At the r2SCAN level, an argon interstitial defect (Ar$_{i}$) in tetragonal perovskite barium titanate (remark: the perfect host is probably unstable at 0 K; the guest may have taken a host atom's site) shows a net atomic charge of Ar from Bader analysis, defect charge state +2 of -0.03 e and a net atomic charge of Ar from Bader analysis, defect charge state 0 of -0.04 e.

According to r2SCAN, a Ga atom (bonded to 4 O; 1.63 Å from the defect) at an O vacancy (charge +2; the missing O was bonded to 2 Ga and 1 Zn; nearest metals Ga at 1.6 Å, Ga at 2.0 Å, Zn at 2.0 Å, Zn at 3.0 Å and Zn at 3.4 Å) in amorphous Ga-Zn-O with Ga:Zn = 1:1 (remark: such values missed their lab check; a learned potential made the glass; includes a lasting rearrangement of the glass) has a ⁷¹Ga quadrupole coupling C_Q (eQV_zz/h) of 15.8 MHz and an asymmetry η$_Q$ of the quadrupole coupling tensor of 0.28.

According to HSE06, a substitutional molybdenum impurity at the zinc site (MoZn) in zinc-blende ZnS (space group F$\bar{4}$3m) has a spectral width of the emission at T = 300 K (h⁺ capture, initial q = 0) of 0.37 eV.

According to RPBE on rescaled r2SCAN geometries, a substrate-free layer, 1.12 nm thick, parallel to the (110) plane of cubic tungsten (space group Im$\bar{3}$m) (slab of 5 atomic layers, ordered N adlayer (7 atoms/nm²) on the top surface) (remark: this method missed its lab check on elements' work functions) has an average work function of the top and bottom surfaces of 5.05 eV.

At the r2SCAN+rVV10 level, a slab model of the monoclinic Hf$_{0.5}$Zr$_{0.5}$O$_2$ ($\bar{1}$11) surface (P21/c, free-standing, 6 cation layers) (Hf and Zr in alternate planes, bare, doped with 1 N for O and 1 F for O per 44 Å² cell, dopants in the outermost cation layer) (remark: this method missed its lab check) shows an E$_{seg}$ relative to the film center (negative favors segregation) of -0.713 eV per N.

At the rev-vdW-DF2 level, the reaction HfCpCl3* + H* → HfCl3* + CpH* on Hf/N-terminated HfN(100) (remark: this method missed its lab check; the saddle is only one stage's, and another may be higher; DFT didn't follow the whole path) shows an energy barrier measured from the isolated adsorbed reactants of 1.54 eV.

According to harmonic transition-state theory on optB88-vdW//rev-vdW-DF2, the HCOOH* → HCO* + OH* elementary step on ruthenium (0001) with 1.3 1,3-cyclohexadiene molecules per square nanometre (1.59 nm² cell, chd: 1,3-cyclohexadiene) (remark: the same calculation in rev-vdW-DF2 missed its lab check on clean surfaces' barriers; an adsorbed state may be short-lived; the search may have missed a lower arrangement of the layer) has a log10 of the reverse rate constant in s⁻¹ at 300 °C, per site at unit coverages of 5.8.

According to r2SCAN, a substitutional hafnium impurity at the boron site (HfB) in cubic boron arsenide (space group F$\bar{4}$3m) (relaxed off-site Hf, interstitial–vacancy-like configuration, defect charge -1) (remark: rough, as its electronic state depends on the k-points) has an off-center displacement of Hf of 1.98 Å.

According to HSE06 ΔSCF, an O atom (bonded to 1 Zn at 1.98 Å and 3 Hf at 2.06 to 2.55 Å; 2.1 Å from the defect's centre; 1.8 Å into the amorphous HfO2 from the interface) at an O vacancy (charge 0; 0.1 Å into the amorphous HfO2 from the interface) in a stack of a-HfO$_2$ on a-In$_3$GaZn$_2$O$_8$ (remark: atoms' shifts narrowly missed their lab check; one small model of the interface) has a core-level shift (CLS) of O 1s from its mean binding energy inside the pristine (defect-free) amorphous HfO$_2$ of 0.11 eV.

According to r2SCAN on HSE06 geometries, a substitutional fluorine impurity at the nitrogen site next to a substitutional iron impurity at the gallium site (FN–FeGa) in alpha-gallium nitride (charge +1, spin 2, about Cs symmetry, nucleus: Ga with 4 N at 1.94 to 1.95 Å, 3.01 Å from the atom with the most spin, mean of 2 alike) has a nuclear quadrupole coupling constant (NQCC) of gallium-69 of -2.66 MHz and a net spin within the atom's Voronoi cell of 0.009 electrons.

At the TASK level, an As dangling bond (backed by one Al, one Ga and one In) with added O near the interface of Al2O3 on As-terminated In0.5Ga0.5As(001) (0.8 Å into the In0.5Ga0.5As from interface 2, the lower As-terminated (001) face of In0.5Ga0.5As against Al2O3) (remark: one site in one model; one charge is only metastable; a lower structure may be missing; the passivant also bonds to other atoms; the same calculation in HSE06 missed its lab check) shows a trap energy E$_T$ − E$_V$ for the 0/-1 transition, with respect to the In$_{0.5}$Ga$_{0.5}$As valence band of -0.09 eV.

At the optB88-vdW//rev-vdW-DF2 level, Mo(CH3NCH2)(N(CH3)2)3 adsorbed on Mo/Si-terminated tetragonal MoSi2(110) (remark: the same calculation in rev-vdW-DF2 missed its lab check) shows a formation energy (reference phases: Mo(s), CH$_4$(g), NH$_3$(g), H$_2$(g)) of 4.95 eV.